Simulation summary

## CdBe$_4$S$_2$Se$_3$ (Imm2, No. 44), [010] axis strained uniaxially by -3%
CAM-B3LYP results
theoretical minimum direct band gap: 5.801 eV

## Ti2Pt2PbSi (R3m), on the lattice of Ti2Pt2GeSi
PBE0 results
theoretical minimum direct band gap: 2.377 eV